Computed values

OH-terminated α-cristobalite SiO₂(101) bearing 4.9 single Si–OH groups per square nanometer, surface O atom (bonded to H and Si, and to Hf of the adsorbate; level with the adsorbate-free surface's top heavy atom) beside the adsorbed product of the step O-HfI3* + NH3 → O-HfI2(NH2)* + HI (earlier: HfI4 binds at O-H and loses I as HI), 0.61 nm⁻² coverage; r²SCAN+rVV10 (remark: the product may have lower forms); O–H bond length 0.97 Å; O–Si bond length 1.67 Å; r(O_surf–Hf_ads) 2.38 Å